DFT results

We ran rev-vdW-DF2 on incoming N atom adsorbed on Mo(110) with 16.9 Si per nm² already on the surface (surface cell area 1.12 nm²) and found that its net Bader charge of the adsorbate is -2.26 e, its ΔWF on adsorption is 0.12 eV and its maximum harmonic vibrational wavenumber of the adsorbate is 634 cm⁻¹. We ran r2SCAN+rVV10 on H2O adsorbed on GaN(0001), with OH on three in four of the top Ga atoms and H2O on the rest (molecular adsorption, coverage 0.95 nm⁻²) (remark: the slab has an unscreened polarization field; the surface is metastable, as it has a lower form; a bond of the surface opens) and found that its net Bader charge of the adsorbate is 0.03 e and its adsorption-induced vacuum level shift is 0.29 eV. When C$_2$H$_2$ adsorbed on silanol-terminated α-quartz SiO$_2$(0001), 9.7 geminal Si–OH nm⁻² (molecular adsorption, coverage 0.70 nm⁻²) is calculated with r2SCAN+rVV10 (remark: some Bader basins are ill defined), the net Bader charge of the adsorbate is 0.01 e. When H atom adsorbed on Ir(111) at a CH$_3$C precoverage of 3.9 nm⁻² (surface cell area 1.03 nm²) is calculated with rev-vdW-DF2, the net Bader charge of the adsorbate is -0.09 e, the ΔWF on adsorption is 0.00 eV and the maximum harmonic vibrational wavenumber of the adsorbate is 2092 cm⁻¹. When adsorbed AlH$_3$F on Rh(111) is calculated with rev-vdW-DF2, the net Bader charge of the adsorbate is 0.72 e, the ΔΦ upon adsorption (1 adsorbate per 1.01 nm²) is 0.38 eV and the maximum harmonic vibrational wavenumber of the adsorbate is 1847 cm⁻¹. When Zr(MeCp)2 adsorbed on Si-terminated ZrSi2(021) (axes c < a < b) is calculated with rev-vdW-DF2, the net Bader charge of the adsorbate is 0.65 e, the ΔΦ upon adsorption (1 adsorbate per 1.53 nm²) is -1.12 eV and the maximum harmonic vibrational wavenumber of the adsorbate is 3143 cm⁻¹. When MeNH2 adsorbed on Si(100)-(2×1), with one Cl on each dimer atom (coverage 0.85 per nm², intact) is calculated with r2SCAN+rVV10, the net Bader charge of the adsorbate is 0.04 e and the adsorption-induced vacuum level shift is -0.82 eV. We ran rev-vdW-DF2 on SiOCH(CH$_2$N(CH$_3$)$_2$)(CH$_3$) adsorbed on Ni/Si-terminated NiSi(111) and found that its net Bader charge of the adsorbate is -0.01 e, its ΔΦ upon adsorption (1 adsorbate per 1.16 nm²) is -1.26 eV and its maximum harmonic vibrational wavenumber of the adsorbate is 3044 cm⁻¹.